r²SCAN+rVV10//rev-vdW-DF2 predicts that loss of a C atom from CH3C* to the N/Ti-terminated TiN(100) surface, leaving CH3* + C* (remark: not checked against measurements) has a reaction energy at infinite separation of the adsorbed species of 0.70 eV.
rev-vdW-DF2 gives the surface step Al(CH2CHCH2)(N(CH3)2)* → Al(CH2CHCH2)* + N(CH3)2* on the Al/Co-terminated CoAl(110) surface (remark: this method puts whole depositions too far uphill) a reaction energy at infinite separation of the adsorbed species of 0.21 eV.
r²SCAN+rVV10//rev-vdW-DF2 predicts that the reaction Ti(N(CH3)2)Cl* → Ti(N(CH3)2)* + Cl* on Si-terminated C54-TiSi2(111) (remark: this method puts whole depositions too far uphill) has a reaction energy at infinite separation of the adsorbed species of 0.70 eV.
ωB97M-V//r²SCAN+rVV10 predicts that the reaction O-H* + B2H6 → O-BH2* + BH3* + H2 (with further changes of bonds) on OH-terminated amorphous SiO2 (4.1 OH nm⁻²) (1.45 nm² supercell) (remark: not checked against measurements; one patch of a glass that a learned potential made; the slab has a lower form) has a net reaction energy with reactants and products at infinite separation and the surface annealed of -0.22 eV.
r²SCAN+rVV10//rev-vdW-DF2 gives the reaction BHOC(CH3)(CHC(CH3)(O))* → acac* + BH* on Mo(321) (acac: acetylacetonate) (remark: not checked against measurements) a reaction energy at infinite separation of the adsorbed species of -0.45 eV.
optB88-vdW//rev-vdW-DF2 gives the reaction CH2C(C)CH* → CH2CCH* + C* on Ru(10-11) (remark: not checked against measurements) a reaction energy at infinite separation of the adsorbed species of -0.69 eV.
ωB97M-V//r²SCAN+rVV10 predicts that the reaction [C6H6N]* + HfCl4 → Cl* + [C6H6N]HfCl3 at a full inhibitor layer of aniline (bound by aniline + OH* → C6H6N* + H2O; 3.9 per nm²), less one molecule per cell, on OH-terminated amorphous Ta2O5 (4.7 OH nm⁻²) (1.27 nm² supercell) (remark: not checked against measurements; one patch of a glass that a learned potential made; the slab has a lower form) has a ΔE, separated reactants → separated products of 0.82 eV.
optB88-vdW//rev-vdW-DF2 gives the elementary step N2H4* + Cl* ⟶ NH2NH* + HCl* on Cl-precovered Rh(111) at 6.0 Cl per nm² (surface cell area 1.01 nm²) (remark: not checked against measurements) a reaction energy at infinite separation of the adsorbed species of 0.88 eV.
RPBE//rev-vdW-DF2 gives the surface reaction Al(CH3)2BrCl_ads → Al(CH3)2Br_ads + Cl_ads on Al3Sc(111), Al/Sc termination (remark: this method puts whole depositions too far uphill) a reaction energy at infinite separation of the adsorbed species of -0.21 eV.
rev-vdW-DF2 gives the reaction Ta(N(CH3)2)2(NH3)* → Ta(N(CH3)2)2* + NH3* on N-terminated ε-TaN(10-11) (remark: this method puts whole depositions too far uphill) a reaction energy at infinite separation of the adsorbed species of -0.50 eV.
RPBE//rev-vdW-DF2 gives the reaction SiBr3CH3* → SiBr3* + CH3* on Si-terminated hexagonal MoSi2(10-11) (remark: not checked against measurements; the surface itself rearranges) a reaction energy at infinite separation of the adsorbed species of 0.18 eV.
rev-vdW-DF2 predicts that the dissociation of adsorbed SiCl2N(CH3)2 into adsorbed SiClN(CH3)2 and adsorbed Cl on the Ru/Si-terminated (110) surface of CsCl-type RuSi (remark: not checked against measurements) has a reaction energy at infinite separation of the adsorbed species of 0.21 eV.
rev-vdW-DF2 gives AlH(CH3)2* → AlH(CH3)* + CH3* on Al/Ni-terminated NiAl(110) (remark: this method puts whole depositions too far uphill) a reaction energy at infinite separation of the adsorbed species of 0.28 eV.
rev-vdW-DF2//r²SCAN+rVV10 gives the etch step *IrBr + *Br → IrBr2(g) (the Ir is an adatom, and takes Br from the terrace) on Ir(111) with a terrace Br density of 1.0 per nm² (1.02 nm² surface cell) (remark: not checked against measurements; the open-shell product is less sure) a net reaction energy after product desorption of 4.91 eV and an energy change on desorption of the gaseous product of 4.74 eV.
r²SCAN+rVV10//rev-vdW-DF2 gives the reaction SiCl2CH2CHCH2* → SiClCH2CHCH2* + Cl* on Si-terminated NiSi2(111) (remark: not checked against measurements) a reaction energy at infinite separation of the adsorbed species of -0.16 eV.
rev-vdW-DF2 predicts that the formation of Mo(NH)(CO)2* and H* from Mo(NH2)(CO)2* on the Mo/N-terminated β-Mo2N(001) slab (remark: this method puts whole depositions too far uphill; the surface itself rearranges) has a reaction energy at infinite separation of the adsorbed species of 0.49 eV.
optB88-vdW//rev-vdW-DF2 gives the conversion of H2O* + O* into 2 OH* on the W(110) slab (remark: not checked against measurements) a reaction energy at infinite separation of the adsorbed species of -0.03 eV.
r²SCAN+rVV10 gives the reaction Si-H + H2O → Si-OH + H2 of one molecule with one Si-H bond in a-SiN:H with 20 at.% H (Si44N62H26 model) (mean from a sample of 3 typical bonds) (remark: this method missed its lab check on reaction energies; the glass is a bond-switching model) an energy of reaction (referenced to the free gas and pristine glass, with the byproduct desorbed to the gas phase, negative when favorable) of -1.13 eV.
rev-vdW-DF2//r²SCAN+rVV10 gives the reaction [C4H9S]* + MoCl5 → Cl* + [C4H9S]MoCl4 at a full inhibitor layer of butanethiol (bound by BuSH + OH* → C4H9S* + H2O; 3.0 per nm²), less one molecule per cell, on hydroxylated monoclinic ZrO2(-111) with 4.5 bridging OH nm⁻² (1.33 nm² supercell) (remark: not checked against measurements; in the adsorbed product the ligand only bridges to the surface) a reaction energy with the products still adsorbed, referenced to the separated reactants of -1.95 eV.
optB88-vdW//rev-vdW-DF2 gives TaI4(ads) → TaI3(ads) + I(ads) on Al-terminated Al3Ta(110) (remark: this method puts whole depositions too far uphill) a reaction energy at infinite separation of the adsorbed species of -0.46 eV.
rev-vdW-DF2 predicts that the elementary step CHCC* + * → CCC* + H* on θ-CuAl2(001) with Al termination (remark: not checked against measurements; the surface itself rearranges) has a reaction energy at infinite separation of the adsorbed species of 0.94 eV.
HSE06-D3(BJ)//r²SCAN+rVV10 gives the reaction [C6H6N]* + MoCl5 → Cl* + [C6H6N]MoCl4 at a full inhibitor layer of aniline (bound by aniline + OH* → C6H6N* + H2O; 2.7 per nm²) on OH-terminated amorphous TiO2 (4.1 OH nm⁻²) (1.46 nm² supercell) (remark: not checked against measurements; in the adsorbed product the ligand only bridges to the surface; one patch of a glass that a learned potential made) a reaction energy with the products still adsorbed, referenced to the separated reactants of -1.71 eV.
r²SCAN+rVV10//rev-vdW-DF2 gives the elementary step CH3N(CH2)NH2* + * → CH3N(CH)NH2* + H* on Ni(111) (remark: not checked against measurements) a reaction energy at infinite separation of the adsorbed species of 0.07 eV.
ωB97M-V//r²SCAN+rVV10 predicts that the reaction OH* + AcOH → OAc* + H2O (AcOH = acetic acid) on OH-terminated amorphous Al2O3 (7.2 OH nm⁻²) (1.11 nm² supercell) (remark: not checked against measurements; one patch of a glass that a learned potential made; the slab has a lower form) has a reaction energy with the products still adsorbed, referenced to the separated reactants of -0.91 eV.